| compound | theory | remark | log10 of the forward reaction rate per site in s⁻¹ at unit coverages and 200 °C | log10 of the forward reaction rate per site in s⁻¹ at unit coverages and 300 °C | log10 of the forward reaction rate per site in s⁻¹ at unit coverages and 400 °C | log10(k$_{rev}$/s⁻¹) at 300 °C, per site at unit coverages |
|---|---|---|---|---|---|---|
| conversion of surface-bound cyclo[C(CHCH)CHCHCHCH] to cyclo[C(CHC)CHCHCHCH] by O adatoms, with OH* as co-product, on Ru(10-11) | harmonic transition-state theory on r2SCAN+rVV10//rev-vdW-DF2 | the same calculation in rev-vdW-DF2 missed its lab check on barriers | -0.8 | 1.6 | 3.4 | 2.4 |
| the reaction MoCp2Cl2* + O* → Mo(cyclo[CCHCHCHCH])CpCl2* + OH* on Mo(110) | harmonic transition-state theory on optB88-vdW//rev-vdW-DF2 | the same calculation in rev-vdW-DF2 missed its lab check on barriers; the path may rise further; the barrier may be far too high, as the path may not begin at the reactant's lowest pose; only an estimate, as no saddle converged; further bonds break past the saddle | 4.3 | 5.7 | 6.7 | -16.6 |